Calculated properties

With rev-vdW-DF2, we obtain for the band of the skeletal bend at CH bonded to two C and O (mixed with the skeletal bend at Hf bonded to five O; the lower in wavenumber of 2 such; one mode per cell) at the reacting site after the step O-H* + Hf(OiPr)4 → O-Hf(OiPr)3* + iPrOH on hydroxylated α-cristobalite SiO₂(101) (single silanols, 4.9 OH/nm²) (simulation cell of 1.6 nm²) (remark: such values missed their lab check in r2SCAN+rVV10; the product may have lower forms) a harmonic normal-mode frequency of 338 cm⁻¹. Calculations on the band of the twist of BH2 bonded to Ge and Si (mixed with the Ge-B stretch of BH2 bonded to Ge and Si; one mode per cell) at the reacting site after the step BH3(g) + H* → BH2* + H2(g) (at a surface Ge atom next to Si) on H-covered Si(001)-2×1 (2.4 nm² cell) with rev-vdW-DF2 (remark: the product may have lower forms) yield a harmonic normal-mode frequency of 568 cm⁻¹.